First-principles data

formula; system; functional; remark; projection of the CBM state onto Re [%]; E_c(minority spin) − E_c(majority spin) [eV]
β-Ga2O3 (C2/m) with Re on 4.17% of the Ga sites (1.6×10²¹ cm⁻³); periodic array of neutral dopants, site beside 6 O, at the undoped r2SCAN lattice, site symmetry m, no spin-orbit coupling; HSE06 on r²SCAN geometries; not checked against measurements; 7.1; 0.048